DFT results

HSEsol run on Sc3In2Al3N8 in Cm, Cm order with 50% unlike pairs (remark: doubtful: it includes the strain energy of another functional's geometry) finished: total energy with respect to the C2/m configuration with 33% unlike-atom pairs = -0.647 meV/atom